First-principles data

We ran ωB97M-V/SMD//B3LYP-D4 on Si-O bond cleavage in Si(OH)<sub>2</sub>-O of ring Si(OH)<sub>2</sub>O(SiH<sub>2</sub>O)<sub>3</sub> by H<sub>2</sub>PO<sub>4</sub>⁻ in water (SiO<sub>2</sub> cluster model) (associative attack at 1 molar etchant, with 3 more water molecules included explicitly) (remark: this method missed its lab check; in ωB97M-V/SMD it lies below a neighboring minimum, so is no barrier from that side) and found that its G(TS3, Si-O breaking) − ΣG(isolated reactants) at 25 °C is 64.1 kJ mol⁻¹.